Calculations on one impact of a neutral 15 eV Ar atom on initially bare Si(100), with buckled dimers (p(2×2)), after adding 13.5 F per nm² (incident along the normal, aimed at a point 0.1 Å from the highest atom, which is F, on a line that passes 0.10 Å from F 1.0 Å above the top and 1.01 Å from Si 0.2 Å below the top, slab at 0 K, at the moment of the greatest force on the projectile) with r2SCAN+rVV10 on r2SCAN geometries (remark: not checked against measurements; one trajectory, not a mean) yield an E_pot relative to the resting slab plus the isolated projectile of 5.80 eV.